With RPBE-D3//r2SCAN+rVV10, we obtain for SiMe3F adsorbed on α-cristobalite SiO2(101) with 4.9 single silanols per nm² (molecular adsorption, coverage 0.61 nm⁻²) (remark: the same calculation in r2SCAN+rVV10 missed its lab check) an adsorption energy, defined as E(adsorbate/surface) − E(surface) − E(free adsorbate) of -0.49 eV.
Calculations on an Cu atom inserted into amorphous TiO₂ (most stable site in each amorphous cell, cell-averaged) with HSE06 on r2SCAN geometries (remark: not checked against measurements; a learned potential made the glass) yield a (1+/2+) charge transition level above the VBM of 2.72 eV.
Calculations on AlH(acac)* decomposition to AlH* and acac* over Al/Rh-terminated RhAl(110) (acac: acetylacetonate) with r2SCAN+rVV10//rev-vdW-DF2 (remark: the same calculation in rev-vdW-DF2 missed its lab check; the saddle has no imaginary mode on a rigid slab; DFT didn't follow the whole path) yield a forward barrier E_a,fwd, referenced to the adsorbed reactant of 2.30 eV.
With r2SCAN+rVV10, we obtain for a (111) superlattice of perovskite SrTiO3 and CaHfO3 (2 and 2 cation planes in turn, stress-free, space group R3) (remark: not checked against measurements) a calculated band gap of 3.5 eV.